First-principles data

1. rhombohedral CaSi2 (space group R-3m, No. 166), Ca_i: DFT (PBEsol) (remark: not checked against measurements) effective defect formation energy in the stoichiometric compound at 300 °C 3.61 eV
2. S at the Cu(111)/Ru(0001) coincidence interface, solute coverage 1 atom per 0.72 nm², 13:12 coincidence cell, 16.1° rotation, Ru strained -2.7% and -2.7%: DFT (r2SCAN) (remark: not checked against measurements; an idealized interface, with no sites tried inside the Ru; the conductor would break within itself first) free-surface segregation energy of a solute from a substitutional site in bulk Cu to the Cu fracture surface (negative if bound) -2.22 eV
3. bare amorphous InGaZnO4, surface Zn atom (bonded to 3 O, and to C of the adsorbate; 1.0 Å below the adsorbate-free surface's top heavy atom) beside intact adsorbed AlEt3, coverage 0.86 per nm²: HSE06 ΔSCF on r²SCAN+rVV10 geometries (remark: its lab check passed, but had no case like this; one small patch, and a learned potential made the glass; its calibration, in a metal, may not carry over; at best metastable, as a reacted form is lower) Zn 2p3/2 binding energy (referenced to the vacuum level of the adsorbate-free surface, calibrated to one measured line) 1027.94 eV
4. gas-phase dissociative ionization e⁻ + iPr-fmd → CH3CHNCHNCH(CH3)2⁺ + CH3 + 2 e⁻, parent molecule: the neutral radical of the N,N'-diisopropylformamidinato ligand: CCSD(T)//ωB97X-D3(BJ) (remark: not checked against measurements) thermochemical reaction threshold ΔE(0 K) 9.63 eV
5. bare Cu(111), reaction SiMe3(NMe2) → C5H14NSi* + H* (by C-H scission; SiMe3(NMe2) = (dimethylamino)trimethylsilane), 0.88 nm² cell, gas at 10 Pa: transition-state theory on r²SCAN+rVV10 (remark: this method missed its lab check on sticking probabilities; assumes that the H is carried off) log10 of the net turnover frequency in s⁻¹ at 150 °C, neglecting competing reactions -0.2, log10 of the net turnover frequency in s⁻¹ at 250 °C, neglecting competing reactions -0.3, log10 of the net turnover frequency in s⁻¹ at 350 °C, neglecting competing reactions -0.3, log10 of the net turnover frequency in s⁻¹ at 450 °C, neglecting competing reactions -0.3
6. bare CoSi2(111), ending in a Si-Co-Si trilayer, N atom (bonded to 2 H and C, and to Si of the surface) of intact adsorbed aniline, coverage 0.91 per nm²: r²SCAN ΔSCF on r²SCAN+rVV10 geometries (remark: not checked against measurements) core-level N 1s binding-energy shift (relative to N bonded to 2 H and C in gaseous aniline, after adding the adsorbate-free surface's work function) 0.98 eV, initial-state part of the N 1s shift (relative to N bonded to 2 H and C in gaseous aniline, after adding the adsorbate-free surface's work function) 3.55 eV, final-state (screening) part of the N 1s shift (relative to N bonded to 2 H and C in gaseous aniline, after adding the adsorbate-free surface's work function) -2.57 eV
7. (100) HfF4 surface, reaction Hf* + 4 F* + 3 Hacac(g) → Hf vacancy + HfF(acac)3(g) + 3 HF(g) at a top Hf atom (originally bonded to 6 F), surface area of 1.52 nm² per cell: ωB97M-V//r²SCAN+rVV10 (remark: r2SCAN+rVV10 missed its lab check on which materials etch) energy of the overall reaction per atom removed 3.12 eV
8. Y-doped wurtzite GaN with Y on 16.7% of cation sites, (0001)-oriented film at -3% biaxial strain, single Ga40Y8N48 special quasirandom structure, monodomain: DFT (LDA) (remark: the same calculation in r2SCAN+rVV10 missed its lab check) effective piezoelectric coefficient d33,f of a clamped film along the film normal 2.05 pm/V
9. the second intermediate in the aqueous cleavage of the Si-N bond of Si(CH2SiH3)(OH)2-NHSiH3 (a cluster model of SiCN) by water (helped by H3PO4), 3 further explicit waters, etchant at 1 mol/L, associative path; at this point: adduct: ωB97M-V/SMD//B3LYP-D4 Si-N WBO (bond to leaving group) 0.34, partial charge on the central Si from IAO population analysis 1.74 e, q_IAO(leaving N) -0.94 e
10. germanium (100)-(2×1) with a single chlorine on each dimer atom, etch step Cl2(g) → Cl (held as an anion, near the surface but with no covalent bond to it) + Cl (on the site's own Ge and its neighbour Ge), with the surface's Ge-Ge parted (the first reaction of Cl2 near the Ge-Ge back bond of (*Ge)2(*GeCl)GeCl), surface area of 1.28 nm² per cell: HSE06-D3(BJ)//r²SCAN+rVV10 with a ωB97M-V cluster correction (remark: r2SCAN+rVV10 missed its lab check on barriers; another bond may react more easily; the saddle covers only part of the step) activation energy from the adsorbed state 0.80 eV, ETS − E_separated reactants 0.63 eV, reverse barrier 0.25 eV, effective barrier, defined as the largest rise from any state to a later state 0.80 eV
11. amorphous indium gallium zinc oxide with an atomic ratio of In:Ga:Zn = 1:3:6, Zn atom (bonded to 4 O; 2.54 Å from the defect) at an O vacancy (charge +2; the missing O was bonded to 4 Zn; nearest metals Zn at 2.2 Å, Zn at 2.3 Å, Zn at 2.5 Å, Zn at 2.6 Å and Zn at 2.7 Å): LAK on r²SCAN geometries (remark: such values missed their lab check; a learned potential made the glass) C_Q(⁶⁷Zn) 32.5 MHz
12. the gas-phase dissociative ionization e⁻ + TiOBr2 → TiOBr⁺ + Br + 2 e⁻: ωB97M-V//ωB97X-D3(BJ) (remark: not checked against measurements) thermochemical reaction threshold ΔE(0 K) 11.76 eV
13. the Mo vacancy on bcc Mo(111), ideal cut: RPBE (remark: the same calculation in r2SCAN missed its lab check on pure metals' adatoms; this ideal face wouldn't be stable in equilibrium) activation energy for migration 1.40 eV, activation energy of diffusion, formation plus migration 1.99 eV
14. CH2CCHCCH* on Al/Rh-terminated RhAl(110): RPBE//rev-vdW-DF2 (remark: the same calculation in rev-vdW-DF2 missed its lab check) adsorption energy (negative values indicate binding) -1.88 eV, formation energy (reference species: CH4(g), H2(g)) 7.76 eV
15. the reaction 2 CoCp(CO)2(g) + 9 AlH3(N(CH3)3)(g) → Co2Al9(s) + 2 CpH(g) + 9 N(CH3)3(g) + 4 CO(g) + 25/2 H2(g): optB88-vdW//rev-vdW-DF2 (remark: this method missed its lab check, putting depositions too far uphill) reaction energy (electronic) 1.52 eV, Gibbs reaction energy at 200 °C, all gases at 1 bar each -8.77 eV, Gibbs reaction energy at 300 °C, all gases at 1 bar each -10.78 eV, Gibbs reaction energy at 400 °C, all gases at 1 bar each -12.79 eV
16. clean (0001)-oriented α-Al2O3 surface, C atom (bonded to 3 H and C; one of 6 alike) of intact adsorbed SiH2(NHtBu)2, adsorbate coverage of 0.73 per nm²: r²SCAN+rVV10 (remark: partly dissociated, with a bond stretched by over 18%; a bond of the surface opens) bonded C–H distance 1.09 Å, internuclear distance of the carbon-carbon bond 1.53 Å, height z (z = 0 at the top heavy atom of the adsorbate-free surface) 3.3 Å